DFT results

r2SCAN shifted to the HSE06 gap predicts that K2NaLaF6 in P2_1/c, #14 has an E_onset (direct absorption, α = 1/μm) of 8.89 eV, a calculated blueshift of the absorption onset from the bandgap of 0.28 eV, an E_onset (direct absorption, α = 10/μm) of 9.30 eV, a direct optical absorption coefficient α at λ = 589 nm of 0.00 per μm and an ideal solar cell efficiency η (thickness L = 0.5 μm, direct absorption) of 0.0 %. r2SCAN shifted to the HSE06 gap predicts that CsCa(N3)3·H2O in P-1, #2 has an E_onset (direct absorption, α = 1/μm) of 5.56 eV, a calculated blueshift of the absorption onset from the bandgap of 0.15 eV, an E_onset (direct absorption, α = 10/μm) of 5.69 eV, a direct optical absorption coefficient α at λ = 589 nm of 0.00 per μm and an ideal solar cell efficiency η (thickness L = 0.5 μm, direct absorption) of 0.0 %. r2SCAN shifted to the HSE06 gap predicts that SrV2O6 in C2/m has an E_onset (direct absorption, α = 1/μm) of 4.63 eV, a calculated blueshift of the absorption onset from the bandgap of 0.06 eV, an E_onset (direct absorption, α = 10/μm) of 4.67 eV, a direct optical absorption coefficient α at λ = 589 nm of 0.00 per μm and an ideal solar cell efficiency η (thickness L = 0.5 μm, direct absorption) of 0.0 %. r2SCAN shifted to the HSE06 gap predicts that La4Cu4O4SeS3 in P4mm, #99 has an E_onset (direct absorption, α = 1/μm) of 2.98 eV, a calculated blueshift of the absorption onset from the bandgap of 0.13 eV, an E_onset (direct absorption, α = 10/μm) of 3.53 eV, a direct optical absorption coefficient α at λ = 589 nm of 0.00 per μm and an ideal solar cell efficiency η (thickness L = 0.5 μm, direct absorption) of 4.8 %. r2SCAN shifted to the HSE06 gap predicts that RbKV2O6 in C2/c, #15 has an E_onset (direct absorption, α = 1/μm) of 4.75 eV, a calculated blueshift of the absorption onset from the bandgap of 0.10 eV, an E_onset (direct absorption, α = 10/μm) of 4.90 eV, a direct optical absorption coefficient α at λ = 589 nm of 0.00 per μm and an ideal solar cell efficiency η (thickness L = 0.5 μm, direct absorption) of 0.0 %. r2SCAN+rVV10 shifted to the HSE06 gap gives Tl2HfCl4F2 in C2/m an E_onset (direct absorption, α = 1/μm) of 5.23 eV, a calculated blueshift of the absorption onset from the bandgap of 0.27 eV, an E_onset (direct absorption, α = 10/μm) of 5.27 eV, a direct optical absorption coefficient α at λ = 589 nm of 0.00 per μm and an ideal solar cell efficiency η (thickness L = 0.5 μm, direct absorption) of 0.0 %. r2SCAN shifted to the HSE06 gap predicts that CaB4Se7 in Pmn2_1, #31 has an E_onset (direct absorption, α = 1/μm) of 3.49 eV, a calculated blueshift of the absorption onset from the bandgap of 0.32 eV, an E_onset (direct absorption, α = 10/μm) of 3.87 eV, a direct optical absorption coefficient α at λ = 589 nm of 0.00 per μm and an ideal solar cell efficiency η (thickness L = 0.5 μm, direct absorption) of 1.6 %. r2SCAN shifted to the HSE06 gap gives paracelsian-type SrGa2Si2O8 an E_onset (direct absorption, α = 1/μm) of 6.69 eV, a calculated blueshift of the absorption onset from the bandgap of 0.73 eV, an E_onset (direct absorption, α = 10/μm) of 7.28 eV, a direct optical absorption coefficient α at λ = 589 nm of 0.00 per μm and an ideal solar cell efficiency η (thickness L = 0.5 μm, direct absorption) of 0.0 %.